Simulation summary

amorphous carbon-doped silicon oxide (SiCOH) with a methyl/Si molar ratio of one third (represented by Si₃₀C₁₀O₅₅H₃₀), reaction Si-O + CH3OH → Si-OCH3 + H-O of one molecule with one Si-O bond, initial structure without the molecule, one site selected for a low TS, d(Si–O) = 1.62 Å, ∠Si–O–Si = 122°, neighbors: 4 O (attacked Si), 2 Si (leaving O)
functional: r2SCAN+rVV10
remark: the glass is a bond-switching model
Bader atomic charge Q of the attacked silicon centre: 3.26 e
Bader charge q(O) of the leaving atom: -1.63 e